Calculated properties

Calculations on Hf substituting for Sr (site 3 of 3) in Sr5CaZn6 [C2/m] (1 in 15) with mBEEF yield a density of states within about 0.4 eV of the Fermi level of 0.716 states/eV per atom.
Calculations on Ni substituting for Zn (next to 1 W, 5 Zn and 8 Zr) in Zr4WZn3 [P4/mmm] (1 in 12) with optPBE-vdW yield a density of states within about 0.4 eV of the Fermi level of 0.779 states/eV per atom.
With DFT-PBEsol, we obtain for aluminum on the nickel site (Al_Ni) (site 1 of 3) in Mg3Ni5O8 [R-3m] (1 in 10) (remark: not the ground state; doubtful: the cells may be in different spin or electronic states, so their differences needn't come from the stated change) a density of states within about 0.4 eV of the Fermi level of 0.248 states/eV per atom, a spin polarisation near the Fermi level of -80.52 % and a net spin moment of the cell of 17 μB.
Calculations on tantalum on the niobium site (Ta_Nb) in Nb2WCo9 [P4/mmm] (1 in 8) with DFT-HSE06 yield a density of states within about 0.4 eV of the Fermi level of 0.489 states/eV per atom.
With BLYP, we obtain for copper on the iron site (Cu_Fe) (site 3 of 3) in Mn3Fe5 [R-3m] (20% Cu) a density of states within about 0.4 eV of the Fermi level of 1.387 states/eV per atom, a spin polarisation near the Fermi level of 4.18 %, a net spin moment of the cell of 4.256 μB and a largest spin moment on one atom of 1.470 μB.
With DFT-HSE06, we obtain for Cu substituting for Cr in NbCrN [P4/nmm] (1 in 8) a density of states within about 0.4 eV of the Fermi level of 0.269 states/eV per atom.
Calculations on Ir8NbSn15 [F-43m] with optB88-vdW yield a density of states within about 0.4 eV of the Fermi level of 0.420 states/eV per atom.
Calculations on Au6In [P4/mmm] with DFT-HSE06 (remark: doubtful: the k-mesh, or the interpolation on it, may be too coarse) yield a density of states within about 0.4 eV of the Fermi level of 0.273 states/eV per atom.
Calculations on gold on the rhodium site (Au_Rh) (site 4 of 4) in RuRh7Pt4 [P-3m1] (14.3% Au) with DFT-r2SCAN yield a density of states within about 0.4 eV of the Fermi level of 1.320 states/eV per atom.
With DFT (LDA), we obtain for tantalum on the germanium site (Ta_Ge) in Sc5Ge3 [P6_3/mcm] (1 in 12) a density of states within about 0.4 eV of the Fermi level of 0.777 states/eV per atom.
Calculations on Co21Ni2Pt [Immm] with DFT-PBEsol yield a density of states within about 0.4 eV of the Fermi level of 1.125 states/eV per atom, a spin polarisation near the Fermi level of -62.07 %, a largest spin moment on one atom of 1.686 μB and an energy of mixing from Co7Pt and Co7Ni in the Fm-3m structure of 0.220 meV/atom.
Calculations on PuP [Fm-3m] with DFT-r2SCAN (remark: doubtful: the cells may be in different spin or electronic states, so their differences needn't come from the stated change) yield a density of states within about 0.4 eV of the Fermi level of 1.591 states/eV per atom and a spin polarisation near the Fermi level of 97.48 %.
With HISS, we obtain for a neutral missing bismuth atom (v_Bi) in HfZrBi [I4mm] (27-atom cell) a density of states within about 0.4 eV of the Fermi level of 0.625 states/eV per atom.
Calculations on C substituting for N (site 2 of 2) in BaCaN4 [C2] (1 in 16) with DFT-HSE06 yield a density of states within about 0.4 eV of the Fermi level of 0.312 states/eV per atom.
Calculations on MgRh2Pt [P4/mmm] with r2SCAN+SOC yield a density of states within about 0.4 eV of the Fermi level of 0.785 states/eV per atom.
Calculations on TaNb2VN4 [P3m1] with DFT-PBEsol yield a density of states within about 0.4 eV of the Fermi level of 0.169 states/eV per atom.